## NiIrGe (Pnma)
DFT (r2SCAN) results
plasma energy ħω_p: 3.24 eV
rms Fermi velocity ⟨v_F²⟩^(1/2): 2.91 ×10⁵ m/s
ρ0λ product: 15.7 ×10⁻¹⁶ Ω m²
plasma frequency along the direction where it is lowest: 3.05 eV
maximum Drude plasma frequency: 3.44 eV
electrical resistivity times electron mean free path (ρ·λ) for transport along the best axis: 13.7 ×10⁻¹⁶ Ω m²

## Au3CoZn4 (P4/mmm)
DFT (r2SCAN) results
plasma energy ħω_p: 6.39 eV
rms Fermi velocity ⟨v_F²⟩^(1/2): 9.76 ×10⁵ m/s
ρ0λ product: 12.3 ×10⁻¹⁶ Ω m²
plasma frequency along the direction where it is lowest: 5.04 eV
maximum Drude plasma frequency: 6.97 eV
electrical resistivity times electron mean free path (ρ·λ) for transport along the best axis: 10.5 ×10⁻¹⁶ Ω m²

## AgCsPuS2Se (P2_1/m)
r2SCAN+rVV10 results
plasma energy ħω_p: 0.39 eV
rms Fermi velocity ⟨v_F²⟩^(1/2): 0.88 ×10⁵ m/s
ρ0λ product: 358 ×10⁻¹⁶ Ω m²
plasma frequency along the direction where it is lowest: 0.04 eV
maximum Drude plasma frequency: 0.60 eV
electrical resistivity times electron mean free path (ρ·λ) for transport along the best axis: 179 ×10⁻¹⁶ Ω m²

## GaNi2V (P4/mmm)
DFT (r2SCAN) results
plasma energy ħω_p: 4.26 eV
rms Fermi velocity ⟨v_F²⟩^(1/2): 4.23 ×10⁵ m/s
ρ0λ product: 12.9 ×10⁻¹⁶ Ω m²
plasma frequency along the direction where it is lowest: 4.10 eV
maximum Drude plasma frequency: 4.58 eV
electrical resistivity times electron mean free path (ρ·λ) for transport along the best axis: 12.3 ×10⁻¹⁶ Ω m²

## ZrAl3-type Pd3Tl (I4/mmm)
DFT (r2SCAN) results
plasma energy ħω_p: 2.65 eV
rms Fermi velocity ⟨v_F²⟩^(1/2): 5.10 ×10⁵ m/s
ρ0λ product: 39.2 ×10⁻¹⁶ Ω m²
plasma frequency along the direction where it is lowest: 2.56 eV
maximum Drude plasma frequency: 2.69 eV
electrical resistivity times electron mean free path (ρ·λ) for transport along the best axis: 37.4 ×10⁻¹⁶ Ω m²

## Zr5CoPb3 (P63/mcm)
DFT (r2SCAN) results
plasma energy ħω_p: 2.75 eV
rms Fermi velocity ⟨v_F²⟩^(1/2): 2.78 ×10⁵ m/s
ρ0λ product: 20.2 ×10⁻¹⁶ Ω m²
plasma frequency along the direction where it is lowest: 1.59 eV
maximum Drude plasma frequency: 4.20 eV
electrical resistivity times electron mean free path (ρ·λ) for transport along the best axis: 9.35 ×10⁻¹⁶ Ω m²

## Ag2RhSr3 (Pnma)
DFT (r2SCAN) results
plasma energy ħω_p: 2.15 eV
rms Fermi velocity ⟨v_F²⟩^(1/2): 2.85 ×10⁵ m/s
ρ0λ product: 33.6 ×10⁻¹⁶ Ω m²
plasma frequency along the direction where it is lowest: 1.85 eV
maximum Drude plasma frequency: 2.49 eV
electrical resistivity times electron mean free path (ρ·λ) for transport along the best axis: 27.1 ×10⁻¹⁶ Ω m²

## AlGa4Pd3Sr2 (P-4m2)
DFT (r2SCAN) results
plasma energy ħω_p: 4.73 eV
rms Fermi velocity ⟨v_F²⟩^(1/2): 5.68 ×10⁵ m/s
ρ0λ product: 13.0 ×10⁻¹⁶ Ω m²
plasma frequency along the direction where it is lowest: 3.06 eV
maximum Drude plasma frequency: 5.38 eV
electrical resistivity times electron mean free path (ρ·λ) for transport along the best axis: 10.2 ×10⁻¹⁶ Ω m²

## Ag5Sc6Zn (Immm)
DFT (r2SCAN) results
plasma energy ħω_p: 4.45 eV
rms Fermi velocity ⟨v_F²⟩^(1/2): 4.70 ×10⁵ m/s
ρ0λ product: 12.1 ×10⁻¹⁶ Ω m²
plasma frequency along the direction where it is lowest: 4.33 eV
maximum Drude plasma frequency: 4.52 eV
electrical resistivity times electron mean free path (ρ·λ) for transport along the best axis: 11.9 ×10⁻¹⁶ Ω m²

## Al5Zn7 (C2/m)
DFT (r2SCAN) results
plasma energy ħω_p: 7.37 eV
rms Fermi velocity ⟨v_F²⟩^(1/2): 10.4 ×10⁵ m/s
ρ0λ product: 10.2 ×10⁻¹⁶ Ω m²
plasma frequency along the direction where it is lowest: 6.49 eV
maximum Drude plasma frequency: 7.95 eV
electrical resistivity times electron mean free path (ρ·λ) for transport along the best axis: 9.30 ×10⁻¹⁶ Ω m²

## NbRu6Zr5 (Immm)
DFT (r2SCAN) results
plasma energy ħω_p: 4.36 eV
rms Fermi velocity ⟨v_F²⟩^(1/2): 5.54 ×10⁵ m/s
ρ0λ product: 16.2 ×10⁻¹⁶ Ω m²
plasma frequency along the direction where it is lowest: 4.17 eV
maximum Drude plasma frequency: 4.63 eV
electrical resistivity times electron mean free path (ρ·λ) for transport along the best axis: 15.2 ×10⁻¹⁶ Ω m²

## Au2BiCa2Sb (Pm)
r2SCAN+rVV10 results
plasma energy ħω_p: 0.79 eV
rms Fermi velocity ⟨v_F²⟩^(1/2): 3.81 ×10⁵ m/s
ρ0λ product: 322 ×10⁻¹⁶ Ω m²
plasma frequency along the direction where it is lowest: 0.76 eV
maximum Drude plasma frequency: 0.84 eV
electrical resistivity times electron mean free path (ρ·λ) for transport along the best axis: 285 ×10⁻¹⁶ Ω m²

## TaW4Zr (F-43m)
DFT (r2SCAN) results
plasma energy ħω_p: 5.01 eV
rms Fermi velocity ⟨v_F²⟩^(1/2): 6.39 ×10⁵ m/s
ρ0λ product: 13.1 ×10⁻¹⁶ Ω m²

## GaPdRuSc (F-43m)
DFT (r2SCAN) results
plasma energy ħω_p: 2.93 eV
rms Fermi velocity ⟨v_F²⟩^(1/2): 4.95 ×10⁵ m/s
ρ0λ product: 32.0 ×10⁻¹⁶ Ω m²

## AlNZr3 (Cmcm)
DFT (r2SCAN) results
plasma energy ħω_p: 3.70 eV
rms Fermi velocity ⟨v_F²⟩^(1/2): 4.23 ×10⁵ m/s
ρ0λ product: 16.0 ×10⁻¹⁶ Ω m²
plasma frequency along the direction where it is lowest: 1.79 eV
maximum Drude plasma frequency: 5.33 eV
electrical resistivity times electron mean free path (ρ·λ) for transport along the best axis: 8.43 ×10⁻¹⁶ Ω m²

## Sc2CoAl8 (P4/mmm)
DFT (r2SCAN) results
plasma energy ħω_p: 4.31 eV
rms Fermi velocity ⟨v_F²⟩^(1/2): 6.02 ×10⁵ m/s
ρ0λ product: 17.4 ×10⁻¹⁶ Ω m²
plasma frequency along the direction where it is lowest: 2.82 eV
maximum Drude plasma frequency: 4.88 eV
electrical resistivity times electron mean free path (ρ·λ) for transport along the best axis: 14.1 ×10⁻¹⁶ Ω m²

## AlCu2Zn4 (Cmmm)
DFT (r2SCAN) results
plasma energy ħω_p: 6.56 eV
rms Fermi velocity ⟨v_F²⟩^(1/2): 10.6 ×10⁵ m/s
ρ0λ product: 13.1 ×10⁻¹⁶ Ω m²
plasma frequency along the direction where it is lowest: 6.07 eV
maximum Drude plasma frequency: 7.24 eV
electrical resistivity times electron mean free path (ρ·λ) for transport along the best axis: 11.8 ×10⁻¹⁶ Ω m²

## Au2Mg5Sn2 (Cmce)
DFT (r2SCAN) results
plasma energy ħω_p: 4.30 eV
rms Fermi velocity ⟨v_F²⟩^(1/2): 7.07 ×10⁵ m/s
ρ0λ product: 20.2 ×10⁻¹⁶ Ω m²
plasma frequency along the direction where it is lowest: 3.79 eV
maximum Drude plasma frequency: 4.84 eV
electrical resistivity times electron mean free path (ρ·λ) for transport along the best axis: 16.3 ×10⁻¹⁶ Ω m²

## Ag3Br2Cl2 (P-1)
r2SCAN+rVV10 results
plasma energy ħω_p: 2.22 eV
rms Fermi velocity ⟨v_F²⟩^(1/2): 4.04 ×10⁵ m/s
ρ0λ product: 40.5 ×10⁻¹⁶ Ω m²
plasma frequency along the direction where it is lowest: 0.33 eV
maximum Drude plasma frequency: 3.65 eV
electrical resistivity times electron mean free path (ρ·λ) for transport along the best axis: 14.9 ×10⁻¹⁶ Ω m²

## CrSb2Sc6 (P-62m)
DFT (r2SCAN) results
plasma energy ħω_p: 1.53 eV
rms Fermi velocity ⟨v_F²⟩^(1/2): 2.87 ×10⁵ m/s
ρ0λ product: 62.8 ×10⁻¹⁶ Ω m²
plasma frequency along the direction where it is lowest: 1.16 eV
maximum Drude plasma frequency: 2.08 eV
electrical resistivity times electron mean free path (ρ·λ) for transport along the best axis: 35.1 ×10⁻¹⁶ Ω m²

## Ga2P2Ti5 (Cmce)
DFT (r2SCAN) results
plasma energy ħω_p: 2.19 eV
rms Fermi velocity ⟨v_F²⟩^(1/2): 1.83 ×10⁵ m/s
ρ0λ product: 21.1 ×10⁻¹⁶ Ω m²
plasma frequency along the direction where it is lowest: 1.75 eV
maximum Drude plasma frequency: 2.51 eV
electrical resistivity times electron mean free path (ρ·λ) for transport along the best axis: 16.9 ×10⁻¹⁶ Ω m²

## In3Rh4Sn (I4/mmm)
DFT (r2SCAN) results
plasma energy ħω_p: 5.61 eV
rms Fermi velocity ⟨v_F²⟩^(1/2): 7.83 ×10⁵ m/s
ρ0λ product: 13.3 ×10⁻¹⁶ Ω m²
plasma frequency along the direction where it is lowest: 4.78 eV
maximum Drude plasma frequency: 6.99 eV
electrical resistivity times electron mean free path (ρ·λ) for transport along the best axis: 8.67 ×10⁻¹⁶ Ω m²

## Y2RhCu (Amm2)
DFT (r2SCAN) results
plasma energy ħω_p: 4.22 eV
rms Fermi velocity ⟨v_F²⟩^(1/2): 4.54 ×10⁵ m/s
ρ0λ product: 13.3 ×10⁻¹⁶ Ω m²
plasma frequency along the direction where it is lowest: 3.42 eV
maximum Drude plasma frequency: 4.86 eV
electrical resistivity times electron mean free path (ρ·λ) for transport along the best axis: 10.3 ×10⁻¹⁶ Ω m²

## Al5Ca3 (P6_3/mmc)
DFT (r2SCAN) results
plasma energy ħω_p: 3.58 eV
rms Fermi velocity ⟨v_F²⟩^(1/2): 6.03 ×10⁵ m/s
ρ0λ product: 23.8 ×10⁻¹⁶ Ω m²
plasma frequency along the direction where it is lowest: 3.34 eV
maximum Drude plasma frequency: 3.69 eV
electrical resistivity times electron mean free path (ρ·λ) for transport along the best axis: 22.8 ×10⁻¹⁶ Ω m²

## vanadium arsenide (P-6m2)
DFT (r2SCAN) results
plasma energy ħω_p: 1.92 eV
rms Fermi velocity ⟨v_F²⟩^(1/2): 2.65 ×10⁵ m/s
ρ0λ product: 39.6 ×10⁻¹⁶ Ω m²
plasma frequency along the direction where it is lowest: 1.63 eV
maximum Drude plasma frequency: 2.40 eV
electrical resistivity times electron mean free path (ρ·λ) for transport along the best axis: 29.1 ×10⁻¹⁶ Ω m²

## Ga6In (P4/nbm)
DFT (r2SCAN) results
plasma energy ħω_p: 5.94 eV
rms Fermi velocity ⟨v_F²⟩^(1/2): 8.11 ×10⁵ m/s
ρ0λ product: 12.3 ×10⁻¹⁶ Ω m²
plasma frequency along the direction where it is lowest: 5.84 eV
maximum Drude plasma frequency: 5.98 eV
electrical resistivity times electron mean free path (ρ·λ) for transport along the best axis: 12.2 ×10⁻¹⁶ Ω m²

## Sc6Zn2In (Immm)
DFT (r2SCAN) results
plasma energy ħω_p: 1.71 eV
rms Fermi velocity ⟨v_F²⟩^(1/2): 1.86 ×10⁵ m/s
ρ0λ product: 33.9 ×10⁻¹⁶ Ω m²
plasma frequency along the direction where it is lowest: 0.98 eV
maximum Drude plasma frequency: 2.36 eV
electrical resistivity times electron mean free path (ρ·λ) for transport along the best axis: 19.6 ×10⁻¹⁶ Ω m²

## La5Pt2In (I4/mcm)
DFT (r2SCAN) results
plasma energy ħω_p: 2.20 eV
rms Fermi velocity ⟨v_F²⟩^(1/2): 2.51 ×10⁵ m/s
ρ0λ product: 27.6 ×10⁻¹⁶ Ω m²
plasma frequency along the direction where it is lowest: 2.10 eV
maximum Drude plasma frequency: 2.25 eV
electrical resistivity times electron mean free path (ρ·λ) for transport along the best axis: 26.9 ×10⁻¹⁶ Ω m²

## Ti3Mo2Pt (P4/mmm)
DFT (r2SCAN) results
plasma energy ħω_p: 4.90 eV
rms Fermi velocity ⟨v_F²⟩^(1/2): 3.89 ×10⁵ m/s
ρ0λ product: 8.67 ×10⁻¹⁶ Ω m²
plasma frequency along the direction where it is lowest: 4.02 eV
maximum Drude plasma frequency: 5.28 eV
electrical resistivity times electron mean free path (ρ·λ) for transport along the best axis: 7.39 ×10⁻¹⁶ Ω m²

## Al2AuLaZn (I-4m2)
DFT (r2SCAN) results
plasma energy ħω_p: 5.39 eV
rms Fermi velocity ⟨v_F²⟩^(1/2): 8.01 ×10⁵ m/s
ρ0λ product: 14.0 ×10⁻¹⁶ Ω m²
plasma frequency along the direction where it is lowest: 5.24 eV
maximum Drude plasma frequency: 5.68 eV
electrical resistivity times electron mean free path (ρ·λ) for transport along the best axis: 12.2 ×10⁻¹⁶ Ω m²

## Nb2Ru3V (P4/mmm)
DFT (r2SCAN) results
plasma energy ħω_p: 4.68 eV
rms Fermi velocity ⟨v_F²⟩^(1/2): 3.59 ×10⁵ m/s
ρ0λ product: 8.87 ×10⁻¹⁶ Ω m²
plasma frequency along the direction where it is lowest: 3.31 eV
maximum Drude plasma frequency: 5.24 eV
electrical resistivity times electron mean free path (ρ·λ) for transport along the best axis: 7.37 ×10⁻¹⁶ Ω m²

## Ge2IrSc3Y3 (Amm2)
DFT (r2SCAN) results
plasma energy ħω_p: 1.29 eV
rms Fermi velocity ⟨v_F²⟩^(1/2): 1.73 ×10⁵ m/s
ρ0λ product: 54.0 ×10⁻¹⁶ Ω m²
plasma frequency along the direction where it is lowest: 0.61 eV
maximum Drude plasma frequency: 1.89 eV
electrical resistivity times electron mean free path (ρ·λ) for transport along the best axis: 26.9 ×10⁻¹⁶ Ω m²